Simulation summary

fluorinated (111) facet of bixbyite In$_2$O$_3$ carrying 3.4 F per square nanometre, reaction InBr* + F* + SiBr4(g) → InBr2* + SiFBr3(g) at a top In atom (originally bonded to 3 O and 3 F), surface area of 1.78 nm² per cell
functional: r2SCAN+rVV10
remark: not checked against measurements; a state may be metastable
reaction energy of the ligand's uptake: -0.99 eV

α-cristobalite SiO2(101) with 4.9 F per nm², reaction Si* + F* + SiH4(g) → SiH* + SiH3F(g) at a top Si atom (originally bonded to 3 O and 1 F), 1.63 nm² cell
functional: ωB97M-V//r2SCAN+rVV10
remark: not checked against measurements
reaction energy of the ligand's uptake: 0.25 eV

fluorinated α-Al2O3(0001), with 15.3 F per nm², reaction Al(NMe2)2* + F* + HNMe2(g) → Al(NMe2)3* + HF(g) at a top Al atom (originally bonded to 3 O and 3 F), 1.37 nm² cell
functional: ωB97M-V//r2SCAN+rVV10
remark: not checked against measurements; a state may be metastable; the last uptake includes an O atom's return to its site
reaction energy of the ligand's uptake: 2.09 eV

LiF(100), reaction Li* + F* + SiH4(g) → LiH* + SiH3F(g) at a top Li atom (originally bonded to 5 F), 1.18 nm² cell
functional: r2SCAN+rVV10
remark: not checked against measurements
reaction energy of the ligand's uptake: 1.51 eV

amorphous AlF$_3$ model, reaction AlBr2* + F* + SiBr4(g) → AlBr3* + SiFBr3(g) at a top Al atom (originally bonded to 5 F), surface area of 1.39 nm² per cell
functional: RPBE//r2SCAN+rVV10
remark: not checked against measurements; a state may be metastable; one site of one small amorphous model
reaction energy of the ligand's uptake: 0.81 eV

ZrF$_4$(100) in the β phase, reaction Zr(C2H5)* + F* + C2H6(g) → Zr(C2H5)2* + HF(g) at a top Zr atom (originally bonded to 6 F), surface area of 1.54 nm² per cell
functional: RPBE//r2SCAN+rVV10
remark: not checked against measurements
reaction energy of the ligand's uptake: 3.33 eV

amorphous HfF4, reaction Hf* + F* + HI(g) → HfI* + HF(g) at a top Hf atom (originally bonded to 6 F), 1.39 nm² cell
functional: r2SCAN+rVV10
remark: not checked against measurements; one site of one small amorphous model
reaction energy of the ligand's uptake: 0.30 eV

ZrF$_4$(-111) in the β phase, reaction ZrCl3* + F* + HCl(g) → ZrCl4* + HF(g) at a top Zr atom (originally bonded to 6 F), surface area of 1.80 nm² per cell
functional: HSE06-D3(BJ)//r2SCAN+rVV10
remark: not checked against measurements; a state may be metastable
reaction energy of the ligand's uptake: 0.71 eV

fluorinated (-111) surface of monoclinic HfO$_2$ with 18.3 F atoms per nm², reaction HfBr* + F* + SiBr4(g) → HfBr2* + SiFBr3(g) at a top Hf atom (originally bonded to already come out onto the surface, 6.3 Å from its site, and has 6 F), reconstructed surface, 1.31 nm² cell
functional: RPBE//r2SCAN+rVV10
remark: not checked against measurements; the surface has many rebuilt forms, and lower ones may exist; the surface is metastable, as it has a lower form
reaction energy of the ligand's uptake: -0.06 eV

Cu(111) surface with an adatom, reaction Cu* + Hacac(g) → Cu(acac)* + 0.5 H2(g) at the added Cu atom (originally bonded to 3 Cu), surface area of 1.37 nm² per cell
functional: rev-vdW-DF2//r2SCAN+rVV10
remark: not checked against measurements
reaction energy of the ligand's uptake: -0.80 eV

SnF4(001), reaction Sn(CH3)2* + F* + Al(CH3)3(g) → Sn(CH3)3* + AlF(CH3)2(g) at a top Sn atom (originally bonded to 6 F), 1.65 nm² cell
functional: RPBE//r2SCAN+rVV10
remark: not checked against measurements; a state may be metastable
reaction energy of the ligand's uptake: -2.09 eV

surface-fluorinated β-Ga$_2$O$_3$(010), 11.6 F nm⁻², reaction Ga* + F* + HI(g) → GaI* + HF(g) at a top Ga atom (originally bonded to 3 F and 2 O), surface area of 1.37 nm² per cell
functional: HSE06-D3(BJ)//r2SCAN+rVV10
remark: not checked against measurements; the surface is metastable, as it has a lower form
reaction energy of the ligand's uptake: -1.01 eV